gas-phase ligand exchange Ru(dmpd)2 + AlH3 → RuH(dmpd) + AlH2(dmpd), dmpd: 2,4-dimethylpentadienyl | transition-state theory with Eckart tunneling on r²SCAN-D4//ωB97X-D3(BJ) (remark: not checked against measurements; in ωB97M-V at 300 °C it's limited by the products' separation, so only an upper bound; one step's saddle wasn't found in DFT) | decadic logarithm of the reaction rate constant in cm³ per molecule per second at 100 °C in the high-pressure limit: -28.8 | decadic logarithm of the reaction rate constant in cm³ per molecule per second at 200 °C in the high-pressure limit: -23.9 | decadic logarithm of the reaction rate constant in cm³ per molecule per second at 300 °C in the high-pressure limit: -20.7 | decadic logarithm of the reaction rate constant in cm³ per molecule per second at 400 °C in the high-pressure limit: -18.4